Computed values

| crystal | symmetry | theory | HSE06 electron affinity of the most stable surface [eV] |
|---|---|---|---|
| KBi(BO$_3$)$_2$(0001) | R$\bar{3}$ | HSE06, with the vacuum from r2SCAN+rVV10 | 2.03 |
| UMgO2Cl4(010) | C2/m | HSE06, with the vacuum from r2SCAN+rVV10 | 5.32 |